First-principles data

DFT (PBEsol) predicts that a neutral Al-on-W antisite in NbWAlC (space group P63mc) (32-atom cell, from the pure elements) has a defect formation energy of 0.8 eV.
revPBE+D3 gives the orthorhombic GeSnO4(1 0 0) surface (space group Cmmm) (13.1-Å-thick slab) a calculated lowest direct bandgap of 0.717 eV.
DFT (PBEsol) predicts that tetragonal Hf5CN4 (space group I4/m) has an electronic density of states near the Fermi level (within about 0.4 eV) of 0.275 states/eV per atom.
DFT-LDA predicts that a Vac_{Mg}^× center in rhombohedral MgAg (space group R-3m) (supercell of 32 atoms) has a mean outward displacement of first-shell atoms from the defect site of -0.045 Å and a largest displacement of a host atom of 0.085 Å.
revPBE predicts that the monoclinic WGeSi(1 0 0) surface (space group C2/m) (12.4-Å-thick slab) has an electronic density of states near the Fermi level (within about 0.2 eV) of 0.458 states/eV per atom.
HSE06 hybrid DFT gives the tetragonal BiCuSeO(1 0 0) surface (space group P4/nmm) (3.9-Å-thick slab) an ionization potential (IP) of 4.2 eV.
rev-vdW-DF2 predicts that an ultrathin sheet of monoclinic In3GaSe3S (space group Cm) (1-layer-thick film) has an ionization potential (IP) of 6.2 eV.
PET-OMAD-S (machine-learned potential) gives Mg2ZnSi3N6 (space group P31m) an average volume per atom of 11 A^3/atom.
DFT (PBE) predicts that a neutral O interstitial in GaAlP2 (space group R3m) (28-atom cell) has a largest displacement of a host atom of 0.447 Å.
DFT (PBEsol) predicts that Pt substituting for Na (site 2 of 2) in Na2Cd3S4 (space group P-43m) (1 in 8) has an a of 6.008 Å, a ⟨dNN⟩ (dopant site, 4-fold coordination) of 2.396 Å and a volume change per atom of -2.172 %.
DFT (PBEsol) gives a Cd_{Al} center in cubic CoCuAl (space group F-43m) (1 in every 8 substituted) an electronic density of states near the Fermi level (within about 0.4 eV) of 1.148 states/eV per atom, a spin polarization near EF of -2.63 %, a total magnetic moment per cell of 0.219 Bohr magnetons and a largest atomic spin magnetic moment of 0.069 Bohr magnetons.
DFT (PBEsol) gives orthorhombic SnSi2Ge3 (space group Pmn21) a formation energy of 0.1 eV per atom.